Simulation summary

An F atom (bonded to Cl, and to Hf of the surface) of intact adsorbed ClF3 on (001) facet of monoclinic-phase HfO2, fluorinated to 7.6 bridging F per nm² (θ = 0.95 nm⁻²) was studied in r2SCAN on r2SCAN+rVV10 geometries (remark: one of several forms of this termination; the surface is metastable, as it has a lower form; at best metastable, as a reacted form is lower), where its initial-state Bader charge of F (no core hole) equals -0.55 e.
Within r2SCAN on r2SCAN+rVV10 geometries, an F atom (bonded to 3 Mo of the surface; one of 4 alike) of reacted SF4 (split into S (on Mo) and 4 × F (on Mo)) on clean Mo(110) (θ = 0.89 nm⁻²) (remark: other products may be lower) is found to have an initial-state Bader charge of F (no core hole) of -0.74 e, a final-state Bader charge of F, including the core-hole charge of -0.07 e, an adsorbate's uptake of Bader electrons in response to core ionisation (overstates the charge transfer) of 0.38 and a highest minus lowest initial-state F 1s core-level shift (CLS) among like atoms of 0.15 eV.